ZrCrSi (Pnma) by r2SCAN => elastic stiffness constant C44 110 GPa, elastic stiffness constant C55 91.9 GPa, elastic stiffness constant C66 125 GPa
SrAg2F6 (Cmcm) by r2SCAN => energy above the ground-state hull 102 meV per atom, atomisation energy per atom 3.63 eV atom⁻¹, volumetric mass density 4.82 g/cc
Ca2Cu2US5 (C2/m) by r2SCAN => average Bader volume per Ca atom 13.9 Å^3, average Bader volume per Cu atom 13.1 Å^3, average Bader volume per U atom 19.0 Å^3, average Bader volume per S atom 26.7 Å^3
C16H19NO3S (P1) by r²SCAN+rVV10 => average partial charge on carbon by Bader partitioning 0.23 e, average partial charge on hydrogen by Bader partitioning 0.05 e, average partial charge on oxygen by Bader partitioning -1.19 e, average partial charge on nitrogen by Bader partitioning -1.30 e, average partial charge on sulfur by Bader partitioning 0.19 e
BaPdMoO6 (P312) by HSE06 => computed bandgap 2.86 eV
Sc4RhZn2Al (R-3m) by r2SCAN => spectral width of the indefinite-permittivity range 0.00 eV, avg. Im ε_inter for λ from 800 to 2500 nm 32
LiCr2N3 (Cmcm) by r2SCAN => formation enthalpy -0.65 eV atom⁻¹
Sr3CuSn3 (C2/m) by r2SCAN => orbital-resolved DOS at EF for Sr 4d (eV⁻¹ per Sr atom) 0.24, orbital-resolved DOS at EF for Cu 3d (eV⁻¹ per Cu atom) 0.12, orbital-resolved DOS at EF for Sn 5s (eV⁻¹ per Sn atom) 0.015, orbital-resolved DOS at EF for Sn 5p (eV⁻¹ per Sn atom) 0.35
La2IrSn4 (Amm2) by r2SCAN => bare conduction-electron plasma energy Ep 3.33 eV, lowest bare plasma energy over all polarisations 2.11 eV, lowest plasmon energy ħω_pl 12.90 eV, opaque-surface solar absorptance α_sol 49 %, light transmittance τv of a 10 nm layer 28 %, spectral width of the indefinite-permittivity range 0.00 eV
Lu3Ir2Hg (P4/mmm) by r2SCAN => formation enthalpy -0.87 eV atom⁻¹
ordered ScMg0.5Zn0.5Au2 (R-3m) by r2SCAN => avg. Im ε_inter for λ from 800 to 2500 nm 36
Co3Ni (P4/mmm) by r2SCAN => spontaneous magnetization 1.71 T, spin polarization at the Fermi level -65 %
LaAc4N5 (I4) by r2SCAN => NN La–N separation 2.39 Å, NN Ac–N separation 2.57 Å
Hf3RuGa3 (Cmcm) by r2SCAN => bare conduction-electron plasma energy Ep 4.00 eV, lowest bare plasma energy over all polarisations 3.06 eV, lowest plasmon energy ħω_pl 17.58 eV, plasmonic figure of merit −ε′/ε″ at 633 nm 0.12, opaque-surface solar absorptance α_sol 43 %, light transmittance τv of a 10 nm layer 29 %
KBaCuBr4 (P21/m) by r²SCAN+rVV10 shifted to the HSE06 gap => nb(589 nm) 1.83, principal index of refraction at λ = 589 nm with vibration direction 39° from c 1.86, refractive index at 589 nm in a direction 20° from the a axis 1.87
YbOsO3 (Cmcm) by r2SCAN => formation enthalpy -2.07 eV atom⁻¹
TlAgUSe4 (P-1) by r²SCAN+rVV10 => V/N 25.6 A^3/atom
Pt5TlP (P4/mmm) by r2SCAN => R(450 nm) 57 %, R(550 nm) 58 %, R(633 nm) 58 %, R(650 nm) 57 %
CsAu2As (Cmcm) by r²SCAN+rVV10 shifted to the HSE06 gap => computed absorption threshold measured from the band-gap energy 0.17 eV, energy at which direct absorption first reaches 10 per micrometre 1.95 eV, ideal solar conversion efficiency of a 0.5 micron thick PV cell without phonon-assisted absorption 25.6 %
C14H13CoNO7 (P-1) by r²SCAN+rVV10 => separation of the two highest valence bands in the VBM spin channel 0.00 eV, E_VBM − E_VBM(opposite spin) 0.84 eV
C10H16BrCuN4Se2 (C2/c) by r²SCAN+rVV10 => formation enthalpy -0.09 eV atom⁻¹
ordered Hf1.5Ti1.5Al (Pmmm) by r2SCAN => electric field gradient Vzz at Al -0.30 ×10²¹ V/m², asymmetry parameter η of the Al EFG tensor 0.49, abs(CQ) for Al 1.07 MHz, highest ν_NQR(Al) 0.307 MHz
La3CuAu3 (Imm2) by r2SCAN => 5d-projected electron count per La site in the occupied bands 2.2, occupied La 5d band center relative to the Fermi level -2.28 eV, 4f-projected electron count per La site in the occupied bands 0.2, occupied La 4f band center relative to the Fermi level -2.23 eV, 3d-projected electron count per Cu site in the occupied bands 9.7, occupied Cu 3d band center relative to the Fermi level -3.00 eV
NaCu2AsSe4 (I-42m) by r2SCAN => 3d-projected electron count per Cu site in the occupied bands 9.7, VBM-referenced center of mass of the occupied Cu 3d partial DOS -1.94 eV, 4s-projected electron count per As site in the occupied bands 1.6, VBM-referenced center of mass of the occupied As 4s partial DOS -12.59 eV, 4p-projected electron count per As site in the occupied bands 2.9, 4p-projected electron count per Se site in the occupied bands 4.7